Al3BP4 (R3m, No. 160) by LDA => theoretical band gap 0.98 eV